PBEsol+DMFT gives Fe2MnNi5 (space group I4/mmm) (-3% isotropic strain within the (001) plane) a largest long-lived d-shell local moment in the paramagnetic state of 3.263 μB and a maximum equal-time d-shell moment of 3.481 μB.
r²SCAN gives ordered Ca3Sn0.5Si0.5O (space group P4/mmm) (-2.4% isotropic strain within the (110) plane) a (110) out-of-plane strain of 1.157 %.
r²SCAN predicts that ordered Hf2Mo0.5W0.5Pb (space group P4/mmm) (+1% isotropic strain within the (100) plane) has a c of 6.602 Å, a ρ_calc of 14.24 g/cm^3, a nearest-neighbor distance averaged over all atoms of 2.928 Å, a shortest center-to-vertex distance in the Pb coordination polyhedron of 3.059 Å, a longest Pb bond length in the first coordination shell of 3.526 Å and a (100) out-of-plane strain of -1.047 %.
PET-OMat-S (machine-learned potential) predicts that Ti2MoRh (space group Fm-3m) has a longitudinal sound velocity v_l (polycrystalline) of 5.906 km/s, a transverse wave speed c_T in a polycrystalline solid of 2.989 km/s and a θ_D from the mean sound velocity of 402.6 K.
PET-OMat-S (machine-learned potential) predicts that Co2Fe3MnPt4 (space group Pmm2) has a lowest zone-center optical phonon frequency (negative if imaginary) of 53.09 cm-1.
PBEsol predicts that N-Nb2O5 (space group C2/m) has an average electron effective mass of 0.64 m_0. Experimentally, Nb2O5 (phase not stated) has an electron mass of 3 m_e (density-of-states).
HSE06 gives AgAu3In3Sb2 (space group I-4m2) (-3% isotropic strain within the (110) plane) a density of electronic states g(E) within roughly 0.2 eV on either side of the Fermi level of 0.240 states/eV per atom and an avg. in-plane stress (+ = tension) of -2.193 GPa.
PBEsol predicts that La2LuO6Sc (space group P-6m2) has a hole effective mass m_h* harmonically averaged over directions of 1.626 m_0.